| Compound | Space group | Method | Result |
|---|---|---|---|
| C8H8O3S | No. 14 | r2SCAN+rVV10 | me* 7.00 mₑ |
| La3MnSi2 | No. 62 | r2SCAN | 5d orbital population per La atom (occupied states) 2.2; occupied La 5d band center relative to the Fermi level -1.75 eV; 4f orbital population per La atom (occupied states) 0.1; occupied La 4f band center relative to the Fermi level -1.36 eV; 3d orbital population per Mn atom (occupied states) 5.5; occupied Mn 3d band center relative to the Fermi level -3.13 eV |